DFT results

Task: estimate the rVV10 result for monoclinic C20H12F2N4O4 in Cc (remark: without LO-TO splitting).
Answer: highest zone-center phonon frequency 3180 cm⁻¹

Q: What does r2SCAN give for a sheet of SnInSbTe4?
A: The formation energy is -0.24 eV per atom.

Task: estimate the PBEsol+DMFT result for orthorhombic Co2Ru3Ni in Amm2 (+3% isotropic strain within the (100) plane).
Answer: calculated band gap 0.00 eV

Task: estimate the r2SCAN result for tetragonal Pt2FeTi in I4/mmm.
Answer: lattice constant a 3.888 Å, lattice constant c 7.645 Å, density 14.19 g/cm³ and mean distance to the nearest neighbour 2.726 Å

Q: What does PBEsol give for rhombohedral Cd2Li2PSb in R3m?
A: The formation energy is -0.39 eV per atom.

Task: estimate the HSE06 result for rhombohedral RuLaBa2O6 in R-3 (+3% uniaxial deformation along [0001], cell otherwise fixed).
Answer: calculated band gap 2.27 eV

Q: What does r2SCAN give for hexagonal palladium monotelluride (+2.25% shear, axes [1-100] and [0001]) (remark: without LO-TO splitting)?
A: The highest zone-center phonon frequency is 166 cm⁻¹.

Q: What does r2SCAN give for rhombohedral Hf2Cr2C3 in R3m?
A: The lattice constant a is 3.171 Å, the lattice constant c is 27.60 Å, the density is 10.30 g/cm³, the mean distance to the nearest neighbour is 2.094 Å, the shortest distance from C to its first shell of neighbours is 1.895 Å and the longest distance from C to its first shell of neighbours is 2.304 Å.

Q: What does GW (G0W0@r²SCAN) give for monoclinic HfSn3SSe7 in Cm?
A: The calculated band gap is 0.65 eV.

Task: estimate the r2SCAN result for tetragonal Al5AgCo4 in P4/mmm.
Answer: volume 12.2 Å³ per atom

Task: estimate the PET-MAD-S 1.6 (machine-learned potential) result for tetragonal SnV2 in I4/mmm.
Answer: volume 15.8 Å³ per atom

Q: What does PBEsol give for CsLuZnF6 in P312?
A: The elastic constant C33 is 33.94 GPa, the elastic constant C44 is 10.97 GPa, the Poisson's ratio (Hill average) is 0.331, the longitudinal speed of sound in a polycrystal is 3.228 km/s, the transverse speed of sound in a polycrystal is 1.623 km/s and the elastic Debye temperature is 201.3 K.